| Formula | Symmetry | Case | Theory | Remark | Result |
|---|---|---|---|---|---|
| elementary step O2* → 2O* on Ir(111) in the presence of 1.9 acac* per nm² | - | 1.61 nm² cell, acac: acetylacetonate | harmonic transition-state theory on rev-vdW-DF2 | this method missed its lab check on clean surfaces' barriers; the barrier may be too high, as the path starts above the reactants' lowest state; any barrier to entering the layer is left out | log10 of the unblocked reaction probability per gas-surface encounter at 300 °C (no blocking by the layer) 0.0 |
| bare (110) face of InP | - | reaction Ga (adatom) + In (top layer) → Ga (top layer) + In (adatom) (incorporation of an adatom), simulation cell of area 1.47 nm² | r²SCAN+rVV10 | its k-points omit Γ, so the gap may be too wide | highest occupied level of the slab (with Ga as an adatom, relative to vacuum) -4.43 eV; lowest unoccupied level of the slab (with Ga as an adatom, relative to vacuum) -3.76 eV; highest occupied level of the slab (with Ga in the top layer, and the In atom that it displaced as an adatom nearby, relative to vacuum) -4.40 eV; lowest unoccupied level of the slab (with Ga in the top layer, and the In atom that it displaced as an adatom nearby, relative to vacuum) -3.68 eV |
| CH3CH2CH3 adsorbed on the Al/Ni-terminated NiAl(110) surface | - | - | detailed balance with unit sticking on optB88-vdW//rev-vdW-DF2 | the same calculation in rev-vdW-DF2 missed its lab check on binding energies | log10(k_des/s⁻¹) at 200 °C 11.6; log10(k_des/s⁻¹) at 300 °C 12.1; log10(k_des/s⁻¹) at 400 °C 12.4 |
| amorphous InGaZnO4 (cooled at 3 K/ps) | - | O atom (bonded to 1 In, 1 Ga and 1 Zn; 3.83 Å from the defect) at an O vacancy holding one H (charge -1; as H on metal; the missing O was bonded to 1 In, 1 Ga and 2 Zn; nearest metals Ga at 1.2 Å, Ga at 1.7 Å, Ga at 2.8 Å, Zn at 3.0 Å and In at 3.3 Å) | r²SCAN | such values missed their lab check; a learned potential made the glass; it may ionize in a larger cell; metals trap two of the electrons, and in HSE06 such forms are almost never as stable as charge +1 | oxygen-17 quadrupolar coupling C_Q 4.99 MHz; quadrupolar asymmetry 0.52 |
| hexagonal La2O3 | P-3m1 | vacancy of O, on the O site with 6 La neighbours at a mean 2.73 Å, net spin 0 μB at charge +2 and 1 μB at charge +1, in a metastable form at charge +2 | HISS | this method missed its lab check | E(+1/+2) - E_VBM 3.59 eV; E_CBM - E(+1/+2) 2.30 eV |
| β-Ga2O3 | C2/m | sodium on the gallium site, charge -1, spin 1/2, on the Ga site with 6 O at a mean 2.00 Å, about C1 symmetry, nucleus: Ga with 6 O at 1.94 to 2.05 Å, 2.05 Å from the atom with the most spin | PBEsol on HSE06 geometries | - | nuclear quadrupole coupling constant (NQCC) of gallium-69 12.1 MHz; atomic spin population (Voronoi partitioning) -0.004 electrons |
| gaseous ZrCl(NMe2)2 | - | name: chlorobis(dimethylamido)zirconium | ωB97M-V//ωB97X-D3(BJ) | - | Zr 4d AO contribution to the excess-electron MO (optimized anion) 56 %; Zr 5s AO contribution to the excess-electron MO (optimized anion) 37 %; excess-electron MO fraction outside the free atoms' occupied AO shells (optimized anion) 4 %; rms radius of the anion orbital holding the extra electron after geometry relaxation 2.3 Å |
| bare Mo(110) surface relative to amorphous SiO2 with 4.1 OH nm⁻² | - | initial uptake of MoO2Br2 after the inhibitor bis(dimethylamino)dimethylsilane (100 Pa; a full layer wherever it stays), at 10 Pa precursor | transition-state theory on r²SCAN+rVV10 (no better than guessing on published processes) | this method missed its lab check on sticking probabilities; first steps on ideal surfaces, not a film's selectivity; one patch of a glass that a learned potential made; the slab has a lower form; this approach missed its lab check on selectivity; uptake on Mo(110) is rough | base-10 logarithm of the uptake rate on Mo(110) relative to SiO2 at 250 °C 4.5 |
| amorphous MoO3, OH coverage 4.1 nm⁻² (native MoOx model) | - | reaction O-H* + MoCl5 → O-MoCl4* + HCl at a full inhibitor layer of aniline (bound by aniline + OH* → C6H6N* + H2O; 2.7 per nm²), less one molecule per cell,, 1.46 nm² supercell, gas pressure 10 Pa | transition-state theory on HSE06-D3(BJ)//r²SCAN+rVV10 | not checked against measurements; from a constrained structure, not a true saddle; one patch of a glass that a learned potential made; the constraint may raise the top; the separated products may be too high; with estimated vibrations | log10 of the net rate per site in s⁻¹ at 250 °C, ignoring competing reactions 4.0; log10 of the net rate per site in s⁻¹ at 400 °C, ignoring competing reactions 4.1; log10 of the net rate per site in s⁻¹ at 550 °C, ignoring competing reactions 4.0 |
| amorphous indium zinc oxide with an atomic In:Zn ratio of 1:5 | - | Zn atom (bonded to 4 O at 1.90 to 2.02 Å), quenched structure 2, no defects | r²SCAN with semicore states | such values missed their lab check; a learned potential made the glass | ⁶⁷Zn NMR quadrupolar coupling parameter C_Q 19.7 MHz |
| CuAl2 | I4/mcm | V_Al–P complex | r²SCAN+rVV10 on rescaled r²SCAN geometries | not checked against measurements | log₁₀ cv for 50% P trapping at 100 °C (cv in vacancies per host atom) -27.6; log₁₀ cv for 50% P trapping at 400 °C (cv in vacancies per host atom) -15.4; log₁₀ cv for 50% P trapping at 800 °C (cv in vacancies per host atom) -9.8 |
| I⁻ production by DEA to gas-phase SnI3 with SnI2 as the neutral fragment | - | - | r²SCAN-D4//ωB97X-D3(BJ) | not checked against measurements | Eth (thermochemical, 0 K) -1.83 eV |